Computed values

Compound & Symmetry & Method & Result \\
\hline
NaV(SO4)2 & R-3, #148 & r2SCAN+U & nearest neighbours (S–O) 1.45 Å; nearest neighbours (V–O) 2.01 Å; nearest neighbours (Na–O) 2.79 Å \\
CuPuH2Cl8 & P-1, #2 & r2SCAN+rVV10 & nearest neighbours (H–Cl) 1.30 Å; nearest neighbours (Cu–Cl) 2.30 Å; nearest neighbours (Pu–Cl) 2.55 Å \\
FeNbMo2Se8 & Pmm2, #25 & r2SCAN+rVV10 & nearest neighbours (Fe–Se) 2.44 Å; nearest neighbours (Mo–Se) 2.53 Å; nearest neighbours (Nb–Se) 2.54 Å \\
AgCuO2 & Pmmm & r²SCAN & nearest neighbours (Cu–O) 1.87 Å; nearest neighbours (Ag–O) 2.24 Å \\